| Formula | Symmetry | Case | Theory | Result |
|---|---|---|---|---|
| Al3Cr4Nb | P4/mmm, tetragonal | - | DFT-PBEsol | bulk modulus B 144 GPa |
| AuCdTi4 | Pmmn, orthorhombic | - | DFT-PBEsol | volume per atom 17 Å³/atom |
| CsMg4SbAs2 | P4/mmm | +2% biaxial strain in the (100) plane, other dimensions held | DFT-HSE06 | calculated band-gap energy 1.5 eV |
| CoLa2O4 | Cmce, orthorhombic | AFM, alternating (001) planes | DFT-HSE06 | net magnetization 0.0 Bohr magnetons per atom |
| In4SiS3 | P2/c, monoclinic | - | DFT-PBEsol | bulk modulus B 65 GPa |
| Ti3Si4C7 | R3m | at 1.5 GPa | DFT-PBEsol | calculated band-gap energy 0.8 eV |
| ZrRuFeSn | P42/mmc | - | DFT-PBEsol | volume per atom 16 Å³/atom |
| PoCl2 | P4/mmm, tetragonal | input space group Pmmm, No. 47 | DFT-HSE06 | ΔE_f -0.1 eV/atom |